Simulation summary

We ran DFT (PBEsol) on Y₂ZnCu (No. 225) and found that its density ρ is 6.073 g cm⁻³, its mean nearest-neighbour (NN) spacing is 3.009 Å, its a is 6.949 Å, its average distance between Zn and its 8 nearest neighbours is 3.009 Å and its average distance between Cu and its 8 nearest neighbours is 3.009 Å.